Calculated properties

Ni2In-type MnCoGe, Ni_Co, sublattice concentration 1/12
functional: DFT (r2SCAN)
substitutional energy: -0.4 eV

La4Ge3 [I-43d], neutral H interstitial, 28-atom cell
functional: DFT (LDA)
remark: doubtful
electronic density of states near the Fermi level (within about 0.4 eV): 0.629 states/eV per atom

TaNb₄Ti₂C₇ [No. 166]
functional: rev-vdW-DF2
electronic density of states near the Fermi level (within about 0.4 eV): 0.327 states/eV per atom

Pt₅Zn₂Al (100) [No. 55], film 13.5 angstroms in thickness
functional: r2SCAN+SOC
work function Φ: 4.9 eV

Pb₂Ti₃O₈ [No. 2], Ga_Pb, sublattice concentration 1/4
functional: DFT (r2SCAN)
M_tot per cell: 1 μB
maximum site-projected spin moment: 0.354 μB

LiSr₄Nb₃O₁₂ [No. 229]
functional: DFT (r2SCAN)
E_f: -3.1 eV/atom

Ba₄ZnCuH₁₂ [No. 65]
functional: MACE-MPA-0 (machine-learned potential)
volume per atom: 14 Å³ per atom

perovskite YGaO3 [Pnma], (100) surface, 8.3 Å film
functional: DFT-PBEsol
calculated direct band gap: 2.683 eV

HfGeO₄ [No. 18], Oᵢ (q = 0), 24-site supercell, all Δμ = 0 relative to the elemental phases
functional: SCAN
remark: doubtful: it includes the strain energy of another functional's geometry
ΔE_f: 2.1 eV

Sn₄SbP₂ [No. 166], In_Sn (6-fold site), sublattice concentration 1/16
functional: DFT-PBEsol
substitutional energy: 0.0 eV

Zr₃Ni₄Si₂ [No. 157]
functional: AM05
electronic density of states near the Fermi level (within about 0.4 eV): 0.805 states/eV per atom

Hf₃AuCu₂Zn₃ [No. 157], Hf_Cu (q = 0), 27-site supercell, all Δμ = 0 relative to the elemental phases
functional: hybrid DFT (HSE06)
remark: doubtful: it includes the strain energy of another functional's geometry
ΔE_f: 3.0 eV

Y₃Zn₂Ga₄ [No. 12], Zr_Y (site 2 of 2), sublattice concentration 1/9
functional: hybrid DFT (HSE06)
electronic density of states near the Fermi level (within about 0.4 eV): 0.375 states/eV per atom

Si₃CGe₂ [No. 156], Geᵢ (q = 0), 24-site supercell, all Δμ = 0 relative to the elemental phases
functional: DFT-PBEsol
remark: doubtful: the cells may differ in a second way, such as a distortion that only some of them made, so their differences needn't come from the stated change
ΔE_f: 0.2 eV

TiAl3-type VPd₃, Nb_V, sublattice concentration 1/8
functional: r2SCAN+D3(BJ)-ATM
electronic density of states near the Fermi level (within about 0.4 eV): 0.827 states/eV per atom
spin polarisation in the vicinity of the Fermi level: 35.40 %
maximum site-projected spin moment: 1.603 μB

Mg2STe [I-42d], (110) surface, 4.3 Å film
functional: HISS
calculated direct band gap: 4.438 eV